According to r2SCAN+rVV10, a C atom (in CH3; bonded to 3 H, and to C of the surface) of reacted AlMe2Cl (split into CH3AlCl (on O) and C2H6 (with CH3 from the slab, with no bond to the surface)) on OCH3-terminated α-cristobalite SiO2(101) (4.9 OCH3/nm²) (adsorbed at an areal density of 0.61/nm²) (remark: other products may be lower) has an internuclear distance of the carbon-hydrogen bond of 1.09 angstrom, a C–C(surface) bond distance of 1.52 angstrom and a vertical distance above the highest heavy atom of the adsorbate-free surface of 1.6 angstrom.
At the DD-PBE0 on HSE06 geometries level, Ca on Hf's site next to N on O's site in monoclinic HfO2 (space group P21/c) (charge +2, spin 1/2, on the O site with 3 Hf at a mean 2.08 Å, about C1 symmetry, nucleus: Hf with 6 O at 2.01 to 2.24 Å, 3.14 Å from the atom with the most spin) (remark: the isotropic part lacks core polarization) shows a ¹⁷⁷Hf Fermi contact hyperfine interaction of 21.4 MHz and a ¹⁷⁷Hf anisotropic hyperfine parameter b (A∥ = a + 2b) of 2.56 MHz.